r²SCAN+rVV10 run on rhombohedral MgCe3Rb3Se8 in R-3m finished: electric field gradient (EFG) Vzz at rubidium nuclei = -4.95 ×10²¹ V/m², electric field gradient asymmetry η at the rubidium nucleus = 0.51, absolute value of the nuclear quadrupole coupling constant of rubidium = 16.0 MHz, highest NQR transition frequency for Rb = 8.33 MHz, electric field gradient (EFG) Vzz at magnesium nuclei = 0.10 ×10²¹ V/m², electric field gradient asymmetry η at the magnesium nucleus = 0.00